Simulation summary

When lone rhenium adatom on suspended monolayer graphene with a single C vacancy whose 3 bordering atoms are all nitrogen substitutionals is calculated with HSE06+rVV10 on r2SCAN+rVV10 geometries (remark: the same calculation in r2SCAN+rVV10 missed its lab check; a lower state that displaces an atom of the sheet isn't counted), the energy relative to an adatom on the pristine sheet (at its deepest site) is -4.05 eV.
When single Re atom on suspended monolayer h-BN with a six-atom nanopore (one ring missing), 6 rim atoms each saturated by one H is calculated with HSE06+rVV10 on r2SCAN+rVV10 geometries (remark: the same calculation in r2SCAN+rVV10 missed its lab check; the path didn't fully converge), the energy relative to an adatom on the pristine sheet (at the transition state for passing through) is 0.32 eV.
We ran RPBE on r2SCAN+rVV10 geometries on one Re atom on a free-standing 1H-WS2 sheet with an isolated W vacancy (remark: the same calculation in r2SCAN+rVV10 missed its lab check) and found that its energy relative to an adatom on the pristine sheet (at its deepest site) is -10.98 eV.
When Re adatom on a free-standing 1H-MoS2 monolayer containing a single top-layer S vacancy is calculated with HSE06+rVV10 on r2SCAN+rVV10 geometries (remark: the same calculation in r2SCAN+rVV10 missed its lab check; a lower state that displaces an atom of the sheet isn't counted), the energy relative to an adatom on the pristine sheet (at its deepest site) is -3.38 eV.
When one Re atom on free-standing monolayer 1H-TaS2 with one S vacancy in the upper face is calculated with RPBE on rev-vdW-DF2 geometries (remark: the same calculation in r2SCAN+rVV10 missed its lab check), the energy relative to an adatom on the pristine sheet (at its deepest site) is 0.58 eV and the energy relative to an adatom on the pristine sheet (at the transition state for passing through) is 2.76 eV.